DFT results

Crystal, Space group, Theory, Result
ScNiPt₄Ga₂, "P4/mmm, no. 123", r2SCAN, Bader partial charge averaged over Sc sites 1.66 e; Bader partial charge averaged over Ni sites 0.27 e; Bader partial charge averaged over Pt sites -0.82 e; Bader partial charge averaged over Ga sites 0.68 e
EuAl2Ge2, P-3m1, r2SCAN, Bader partial charge averaged over Eu sites 1.32 e; Bader partial charge averaged over Al sites 1.74 e; Bader partial charge averaged over Ge sites -2.40 e
RbAt₂F, "P4/mmm, no. 123", r2SCAN+rVV10, Bader partial charge averaged over Rb sites 0.87 e; Bader partial charge averaged over At sites -0.02 e; Bader partial charge averaged over F sites -0.82 e
Ta₂OTe₄Br₁₀, "P-1, no. 2", r2SCAN+rVV10, Bader partial charge averaged over Ta sites 2.47 e; Bader partial charge averaged over O sites -1.11 e; Bader partial charge averaged over Te sites 0.35 e; Bader partial charge averaged over Br sites -0.52 e